Calculations on an O atom (bonded to 1 In, 1 Ga and 2 Zn; 2.48 Å from the defect) at interstitial H (charge -1; as a hydroxyl; nearest metals Zn at 2.4 Å, Zn at 2.5 Å, Ga at 2.5 Å, Zn at 2.9 Å and Zn at 3.1 Å) in a-InGaZnO₄ (cooling rate 270 K/ps) with HSE06 on r2SCAN geometries (remark: such values missed their lab check; a learned potential made the glass; metals trap two of the electrons, and in HSE06 such forms are almost never as stable as charge +1) yield a ¹⁷O quadrupolar coupling constant C_Q of 2.52 MHz.